DFT results

## gallium dangling bond back-bonded to three nitrogen atoms near the interface of SiO2 on polar Al0.25Ga0.75N faces, 0.6 Å into the Al0.25Ga0.75N from interface 1, the metal face, (0001), of Al0.25Ga0.75N against SiO2, total charge 0, reaction: among the atoms of Ga• + HCl, a step that breaks Ga-Cl, Ga-H, Ga-O and Cl-H and forms Al-Cl and O-H
RPBE + transition-state theory with a kT/h prefactor results
remark: one path at one site in one model; a more direct path may be much lower; may include a change elsewhere in the stack; not checked against measurements
log10 of the reverse-reaction rate per second with zero-point vibrational energy correction, 125 °C: 1.1
log10 of the reverse-reaction rate per second with zero-point vibrational energy correction, 400 °C: 6.2

## threefold-coordinated Si with back bonds to one Ge, one O and one Si near the interface of HfO2/SiO2 on Si-strained Si0.5Ge0.5(001), 0.7 Å into the Si0.5Ge0.5 from interface 1, the upper (001) face of Si0.5Ge0.5 against SiO2, total charge 0, reaction: Si• + NH3 → Si-NH2 + H
HISS + transition-state theory with a kT/h prefactor results
remark: one path at one site in one model; the released atom ends up bonded, not free; more than one step, with one saddle converged; not checked against measurements
log10 of the reverse-reaction rate per second with zero-point vibrational energy correction, 125 °C: -5.6
log10 of the reverse-reaction rate per second with zero-point vibrational energy correction, 400 °C: 2.2

## O vacancy near the Al2O3/In-terminated InAs(001) interface, 0.4 Å into the amorphous Al2O3 from interface 1, the upper cation-terminated (001) face of InAs against Al2O3, total charge 0, reaction: the O vacancy + H2 → 2 H on its cations
r2SCAN + transition-state theory with a kT/h prefactor results
remark: one path at one site in one model; the H2 is bound to the site; an end point may not be fully relaxed; may include a change elsewhere in the stack; not checked against measurements
log10 of the reverse-reaction rate per second with zero-point vibrational energy correction, 125 °C: 1.4
log10 of the reverse-reaction rate per second with zero-point vibrational energy correction, 400 °C: 6.3

## an As dangling bond (backed by two Ga) near the interface of Al2O3 on As-terminated GaAs(001), 0.7 Å into the GaAs from interface 1, the upper As-terminated (001) face of GaAs against Al2O3, total charge 0, reaction: As-H → bare As + H on a nearby anion
HISS + transition-state theory with a kT/h prefactor results
remark: one path at one site in one model; the atom ends bonded to another, not bare; not checked against measurements
log10 of the reverse-reaction rate per second with zero-point vibrational energy correction, 125 °C: 10.0
log10 of the reverse-reaction rate per second with zero-point vibrational energy correction, 400 °C: 11.4

## near-interface Si dangling bond with two O and one Si back-bonds at SiO2 on Si(001) (model 2), 0.9 Å into the amorphous SiO2 from interface 1, total charge 0, reaction: Si-F + H2O → Si-OH + HF
RPBE + transition-state theory with a kT/h prefactor results
remark: one path at one site in one model; the products have a lower arrangement; not checked against measurements
log10 of the reverse-reaction rate per second with zero-point vibrational energy correction, 125 °C: 0.9
log10 of the reverse-reaction rate per second with zero-point vibrational energy correction, 400 °C: 6.0